Crystal & System & Theory & Remark & Result \\
\hline
polar o-HfO2 with 6.25% of the cations replaced by Y and 1.56% of the O sites left vacant as compensation & (001) thin film, in-plane biaxial strain -2%, one Hf30Y2O63 quasirandom supercell, homogeneous ferroelectric switching along the polar/spacer layer-exchange path & LDA & not checked against measurements & transition-state energy for polarization switching, relative to the initial polar state 59.7 meV per formula unit; energy offset of the reversed-polarization state from the starting state, without dopant migration 24.0 meV per formula unit; spontaneous polarization P_s (half the switched charge along c) 56.0 μC/cm² \\
single interstitial V atom in a-Ru50Ti50 & initial guess: largest voids, structure relaxed, mean across sites & RPBE on r2SCAN geometries & not checked against measurements; a learned potential made the glass & solution energy referenced to bulk V 0.17 eV \\